{"compound": "Ru4Co7Ni", "space_group": "P3m1", "method": "MACE-MPA-0 (machine-learned potential)", "G_Hill [GPa]": 112.1, "Hill-averaged Young's modulus [GPa]": 286.8, "C11 [GPa]": 390.1, "C12 [GPa]": 154.2, "C13 [GPa]": 113.5, "C33 [GPa]": 408.3}
{"compound": "Ni3Pt5Pd6Al2", "space_group": "C2", "method": "EAM (force field)", "isotropic aggregate VS [km s⁻¹]": 2.116, "θD from elastic constants [K]": 293.8}
{"compound": "WN2 (tungsten dinitride)", "space_group": "Fd-3m", "system": "vanadium dopant on a W site, 6.25% V", "method": "r²SCAN", "cell length a [Å]": 8.487, "mean dopant-site bond length (CN = 4) [Å]": 1.793, "atomic volume change ΔΩ/Ω0 [%]": -0.582}
{"compound": "rhombohedral lanthanum gallate", "system": "Mo dopant on a Ga site (Mo_Ga), 1 in 8", "method": "HSE06", "remark": "doubtful: it includes the strain energy of another functional's geometry", "ΔE_sub [eV]": 1.00}